r2SCAN meta-GGA run on Ta3MoW4B4 (Amm2, no. 38) finished: Mo–neighbour distance averaged over the 15 closest atoms = 2.815 angstrom